First-principles data

| crystal | space group | system | method | E_form [eV] |
|---|---|---|---|---|
| ordered In0.375Ga0.375Al0.25P | No. 81 | neutral aluminum monovacancy (site 2 of 2), 32-atom cell, chemical potentials of the pure elements | MACE-MPA-0 (machine-learned potential) | 3.37 |
| BiScTe3 | - | neutral scandium monovacancy in a sheet, 35-atom cell, chemical potentials of the pure elements | HSE06 | 5.71 |